Compound  Space group  Method  Remark  Static dielectric constant κ
HfSiC2  No. 186  PBE  doubtful  18.4